1. Cs₂PdTeO₆ (#164), (112̄0) facet, 12.8 Å thick: PBEsol ionization potential 5.88 eV
2. In₂SnMoO₈ (#65), (010) facet, 10.4 Å thick: SCAN+rVV10 ionization potential 7.26 eV
3. HfZrO4 (I41/amd), (110) surface, 7.1 Å film: HSE12s ionization potential 6.42 eV
4. ZrGeSSe₃ (#36), 2D sheet, thickness of 2 layers: vdW-DF3-opt1 ionization potential 5.22 eV
5. RhPoBr, neutral Rh vacancy in a sheet, 36-atom cell: r²SCAN (remark: doubtful) ionization potential 5.23 eV
6. At (#64), 2D sheet, thickness of 2 layers: HSE12s ionization potential 6.16 eV
7. WSSe, 2D sheet: PBEsol ionization potential 5.39 eV
8. BaAsF (#12), (010) facet, 6.7 Å thick: r²SCAN ionization potential 2.63 eV
9. BeCN₂ (#122), (110) facet, 5.4 Å thick: r2SCAN+D4 ionization potential 6.84 eV
10. MgCd2Zn2Se5 (R3m), (11-20) surface, 6.2 Å film: optPBE-vdW ionization potential 5.87 eV
11. fluorite-type RaF₂, (110) facet, 9.0 Å thick: r2SCAN+SOC ionization potential 6.49 eV
12. Ag₂CdGeSe₃Te (#8), (010) facet, 4.2 Å thick: HISS ionization potential 6.45 eV
13. La2NSeF (C2/m), (110) surface, 7.6 Å film: r²SCAN (remark: doubtful: the cells may differ in a second way, such as a distortion that only some of them made, so their differences needn't come from the stated change) ionization potential 3.58 eV
14. RbAuBr₄ (#14), (001) facet, 8.7 Å thick: r²SCAN ionization potential 6.99 eV
15. CsZnI₃ (#12), (001) facet, 12.3 Å thick: r²SCAN ionization potential 5.98 eV
16. ordered ZrS₁.₂₅Se₀.₂₅Te₀.₅ (#6), 2D sheet, number of layers: 1: r2SCAN+SOC ionization potential 5.29 eV